Formula, Symmetry, Case, Method, Remark, Result, experiment
triclinic C6Al2Cl10N2S4, P-1, under an applied pressure of 6 GPa, HSE06+D3, -, theoretical smallest direct gap 1.652 eV, -
monoclinic C13H10N4O5, C2, under an applied pressure of 0.5 GPa, LDA, -, theoretical smallest direct gap 1.842 eV, -
cubic Ca2ScSbO6, Fm-3m, -, LDA, -, theoretical smallest direct gap 3.830 eV, -
rock-salt cadmium oxide, -, uniaxial strain ∥ [001]: -4.5%, HSE06, doubtful, theoretical smallest direct gap 2.207 eV, "CdO (Fm-3m): smallest direct gap 2.26 eV (polycrystal, optical, degenerate n-type, annealed at 900 C, Burstein shifted, photocurrent spectroscopy)"
InGa2AlSb4, P-42m, -, PBEsol, doubtful: the gap is so narrow that the bands may be crossed or inverted, theoretical smallest direct gap 0.095 eV, -
rhombohedral La2CdPtO6, R-3, -, HSE06, -, theoretical smallest direct gap 3.470 eV, -
orthorhombic PbNa2GeO4, I222, -, PBEsol, -, theoretical smallest direct gap 3.060 eV, -
Au2CdGeS4, Pmn21, +0.8% biaxial strain in the (100) plane, PBEsol, -, theoretical smallest direct gap 1.007 eV, -
monoclinic Cd3SnSi2O8, C2/m, -, r²SCAN, -, theoretical smallest direct gap 2.216 eV, -
monoclinic CaAu2GeS2Se2, C2, "biaxial ε∥ = +1.2%, (100) plane", PBE0, -, theoretical smallest direct gap 2.753 eV, -
orthorhombic CsKCdPb, Ama2, -, HSE06, -, theoretical smallest direct gap 0.703 eV, -
ZrSnSe2S2, P-4, +2.4% biaxial strain in the (110) plane, PBEsol, -, theoretical smallest direct gap 0.868 eV, -
CdSc2SnO6, R3, "+1% uniaxial strain along [0001], other dimensions held", HSE06, -, theoretical smallest direct gap 4.238 eV; median energy of the optical transitions 9.361 eV, -
monoclinic C14H8O2, P21/c, -, r²SCAN, -, theoretical smallest direct gap 2.360 eV, -
Cd3SiS2F6, P-3m1, -, MS0, -, theoretical smallest direct gap 3.577 eV, -
trigonal InGeP, P3m1, same cell size and shape as AlGeP, HSE06, -, theoretical smallest direct gap 1.402 eV; median energy of the optical transitions 5.099 eV, -